surface dissociation step SiH2Cl* + * → SiHCl* + H* on Si/Ti-terminated Ti5Si3(0001) by harmonic transition-state theory on optB88-vdW//rev-vdW-DF2 (remark: the same calculation in rev-vdW-DF2 missed its lab check on barriers; the program warned about an electronic state) -> log10 of the forward rate constant in s⁻¹ at 200 °C 9.3, log10 of the forward rate constant in s⁻¹ at 300 °C 10.0, log10 of the forward rate constant in s⁻¹ at 400 °C 10.4, common logarithm of the rate constant of the back reaction in s⁻¹ per site, at 300 °C and unit coverages 2.8
reaction NH3* + Cl* → NH2* + HCl* on Si-terminated Mo5Si3(110) by harmonic transition-state theory on optB88-vdW//rev-vdW-DF2 (remark: the same calculation in rev-vdW-DF2 missed its lab check on barriers) -> log10 of the forward rate constant in s⁻¹ at 200 °C, per site at unit coverages -2.5, log10 of the forward rate constant in s⁻¹ at 300 °C, per site at unit coverages 0.2, log10 of the forward rate constant in s⁻¹ at 400 °C, per site at unit coverages 2.0, common logarithm of the rate constant of the back reaction in s⁻¹ per site, at 300 °C and unit coverages 7.5
AlH(CH3)2* → Al(CH3)2* + H* on Al/Ni-terminated NiAl(110) with 1.2 iPr-amd per nm², 1.64 nm² cell, iPr-amd: N,N'-diisopropylacetamidinate by harmonic transition-state theory on r2SCAN+rVV10//rev-vdW-DF2 (remark: the same calculation in rev-vdW-DF2 missed its lab check on clean surfaces' barriers) -> log10 of the forward rate constant in s⁻¹ at 200 °C 12.8, log10 of the forward rate constant in s⁻¹ at 300 °C 12.9, log10 of the forward rate constant in s⁻¹ at 400 °C 12.9, common logarithm of the rate constant of the back reaction in s⁻¹ per site, at 300 °C and unit coverages 10.7, log10 of the reactive sticking probability at 300 °C, assuming no blocking by the layer 0.0
reaction AlH(CH3)2Cl* + Cu* → Al(CH3)2Cl* + CuH* on Al/Cu-terminated η2-CuAl(001) (axes b < c < a) by harmonic transition-state theory on rev-vdW-DF2 (remark: this method missed its lab check on barriers; the saddle is only one stage's, and another may be higher; DFT didn't follow the whole path) -> log10 of the forward rate constant in s⁻¹ at 200 °C, per site at unit coverages 7.3, log10 of the forward rate constant in s⁻¹ at 300 °C, per site at unit coverages 8.2, log10 of the forward rate constant in s⁻¹ at 400 °C, per site at unit coverages 8.8, common logarithm of the rate constant of the back reaction in s⁻¹ per site, at 300 °C and unit coverages 4.8
reaction Zr(cyclo[CCHCHCHCH])CpCl2* → ZrCpCl2* + cyclo[CCHCHCHCH]* on Al-terminated D023-ZrAl3(110) by harmonic transition-state theory on RPBE//rev-vdW-DF2 -> log10 of the forward rate constant in s⁻¹ at 200 °C 9.9, log10 of the forward rate constant in s⁻¹ at 300 °C 10.4, log10 of the forward rate constant in s⁻¹ at 400 °C 10.7, common logarithm of the rate constant of the back reaction in s⁻¹ per site, at 300 °C and unit coverages 6.6
reaction Zr(MeCp)2* → Zr(MeCp)* + (MeCp)* on Si-terminated ZrSi2(021) (axes c < a < b) by harmonic transition-state theory on rev-vdW-DF2 (remark: this method missed its lab check on barriers; DFT didn't follow the whole path) -> log10 of the forward rate constant in s⁻¹ at 200 °C 1.1, log10 of the forward rate constant in s⁻¹ at 300 °C 3.2, log10 of the forward rate constant in s⁻¹ at 400 °C 4.7, common logarithm of the rate constant of the back reaction in s⁻¹ per site, at 300 °C and unit coverages -0.1
decomposition of surface-bound CHC(O)CO to surface-bound CHC(C)O and oxygen adatom on Ir(100) by harmonic transition-state theory on r2SCAN+rVV10//rev-vdW-DF2 (remark: the same calculation in rev-vdW-DF2 missed its lab check on barriers) -> log10 of the forward rate constant in s⁻¹ at 200 °C 3.3, log10 of the forward rate constant in s⁻¹ at 300 °C 4.9, log10 of the forward rate constant in s⁻¹ at 400 °C 6.1, common logarithm of the rate constant of the back reaction in s⁻¹ per site, at 300 °C and unit coverages 4.4
reaction Me-amd* → CH3NC(CH3)NCH2* + H* on Sc/Si-terminated ScSi(010) (axes c < a < b), Me-amd: N,N'-dimethylacetamidinate by harmonic transition-state theory on r2SCAN+rVV10//rev-vdW-DF2 (remark: the same calculation in rev-vdW-DF2 missed its lab check on barriers) -> log10 of the forward rate constant in s⁻¹ at 200 °C -1.6, log10 of the forward rate constant in s⁻¹ at 300 °C 0.9, log10 of the forward rate constant in s⁻¹ at 400 °C 2.7, common logarithm of the rate constant of the back reaction in s⁻¹ per site, at 300 °C and unit coverages 4.3
reaction HfCpCl3* → HfCpCl2* + Cl* on Si-terminated HfSi(210) (axes b < c < a) by harmonic transition-state theory on rev-vdW-DF2 (remark: this method missed its lab check on barriers) -> log10 of the forward rate constant in s⁻¹ at 200 °C 8.8, log10 of the forward rate constant in s⁻¹ at 300 °C 9.5, log10 of the forward rate constant in s⁻¹ at 400 °C 10.0, common logarithm of the rate constant of the back reaction in s⁻¹ per site, at 300 °C and unit coverages 5.8, log10 γ at 300 °C, γ = reaction probability per gas-surface collision 0.0
reaction Ti(C6H6)2* → Ti(cyclo[CCHCHCHCHCH])(C6H6)* + H* on Si-terminated C54-TiSi2(111) precovered with 3.9 N(CH3)2 per nm², 1.82 nm² surface supercell by harmonic transition-state theory on RPBE//rev-vdW-DF2 (remark: the surface itself rearranges; the layer rearranges into a higher form than its reference, and a lower one may exist; the search may have missed a lower arrangement of the layer; may be too fast, as any rise to the separated fragments isn't counted; the reactant is unbound in this method, so this means little) -> log10 of the forward rate constant in s⁻¹ at 200 °C -26.0, log10 of the forward rate constant in s⁻¹ at 300 °C -19.6, log10 of the forward rate constant in s⁻¹ at 400 °C -15.1
the reaction Al(CH3)2F* → Al(CH3)2* + F* on Al/Ru-terminated RuAl(110) by harmonic transition-state theory on RPBE//rev-vdW-DF2 -> log10 of the forward rate constant in s⁻¹ at 200 °C 5.7, log10 of the forward rate constant in s⁻¹ at 300 °C 7.0, log10 of the forward rate constant in s⁻¹ at 400 °C 8.0, common logarithm of the rate constant of the back reaction in s⁻¹ per site, at 300 °C and unit coverages 11.1, log10 γ at 300 °C, γ = reaction probability per gas-surface collision -4.4
HI* dissociation into H* and I* on PF3-covered Mo(110) (PF3 coverage 3.6 nm⁻²), 1.12 nm² surface supercell by harmonic transition-state theory on optB88-vdW//rev-vdW-DF2 (remark: the same calculation in rev-vdW-DF2 missed its lab check on clean surfaces' barriers; the saddle is mainly another motion than the bond's breaking) -> log10 of the forward rate constant in s⁻¹ at 200 °C 12.3, log10 of the forward rate constant in s⁻¹ at 300 °C 12.3, log10 of the forward rate constant in s⁻¹ at 400 °C 12.4, common logarithm of the rate constant of the back reaction in s⁻¹ per site, at 300 °C and unit coverages -7.7
reaction SiH3Cl* → SiH3* + Cl* on Si-terminated CoSi2(111) precovered with 2.7 Me-amd per nm², 1.49 nm² cell, Me-amd: N,N'-dimethylacetamidinate by harmonic transition-state theory on optB88-vdW//rev-vdW-DF2 (remark: the same calculation in rev-vdW-DF2 missed its lab check on clean surfaces' barriers; the layer has a lower arrangement that the search missed; the saddle is mainly another motion than the bond's breaking) -> log10 of the forward rate constant in s⁻¹ at 200 °C 3.5, log10 of the forward rate constant in s⁻¹ at 300 °C 4.9, log10 of the forward rate constant in s⁻¹ at 400 °C 5.9
Hf(NH3)Br4* dissociation into HfBr4* and NH3* on the Hf/N-terminated HfN(100) surface by harmonic transition-state theory on rev-vdW-DF2 (remark: this method missed its lab check on barriers; a stray imaginary mode, so a lower structure may lie near; no saddle was found on the path) -> log10 of the forward rate constant in s⁻¹ at 200 °C 5.8, log10 of the forward rate constant in s⁻¹ at 300 °C 7.8, log10 of the forward rate constant in s⁻¹ at 400 °C 9.2, common logarithm of the rate constant of the back reaction in s⁻¹ per site, at 300 °C and unit coverages 7.7
reaction Si3H8* + F* → SiH3SiH2SiH2* + HF* on Si-terminated MnP-type RhSi(011) (axes b < a < c) precovered with 10.1 F per nm², 1.58 nm² surface supercell by harmonic transition-state theory on optB88-vdW//rev-vdW-DF2 (remark: the same calculation in rev-vdW-DF2 missed its lab check on clean surfaces' barriers; the surface itself rearranges; the layer rearranges into a lower form than its reference; the layer has a lower arrangement that the search missed; may include a further rebuilding of the surface; only an estimate, as no saddle converged) -> log10 of the forward rate constant in s⁻¹ at 200 °C, per site at unit coverages -14.5, log10 of the forward rate constant in s⁻¹ at 300 °C, per site at unit coverages -9.4, log10 of the forward rate constant in s⁻¹ at 400 °C, per site at unit coverages -5.8
the reaction Rh(acac)3* → Rh(CH3C(O)CHC(CH2)O)(acac)2* + H* on Rh(211) precovered with 5.6 CO per nm², 1.78 nm² cell, acac: acetylacetonate by harmonic transition-state theory on optB88-vdW//rev-vdW-DF2 (remark: the same calculation in rev-vdW-DF2 missed its lab check on clean surfaces' barriers; may be too fast, as any rise to the separated fragments isn't counted) -> log10 of the forward rate constant in s⁻¹ at 200 °C 7.3, log10 of the forward rate constant in s⁻¹ at 300 °C 8.2, log10 of the forward rate constant in s⁻¹ at 400 °C 8.9